Calculated properties

- rhombohedral Br2 H1 La1 in R3m, rhombohedral, with the lattice vectors of LaHCl₂: PET-MAD-S 1.6+D3(BJ) (machine-learned potential) lowest zone-center optical phonon frequency (negative if imaginary) 110.6 cm⁻¹